Calculated properties

compound & symmetry & method & result \\
\hline
orthorhombic Pr$_3$Ag$_4$Sn$_4$ & #71 & r²SCAN & ΔH$_f$ -0.6 eV atom⁻¹ \\
orthorhombic Ca$_5$V$_3$O$_{12}$ & #62 & HSE & calculated E$_{gap}$ 0.6 eV \\
Sr3Ga2N4 & C2/c & HSE & ΔH$_f$ -0.6 eV atom⁻¹ \\
tetragonal HgGa$_2$SnAs$_4$ & #121 & the study of doping limits (r2SCAN, against HSE06's band edges) & E$_C$ − E$_F$ at the n-type doping limit -0.56 eV; p-type doping limit above the VBM 0.34 eV \\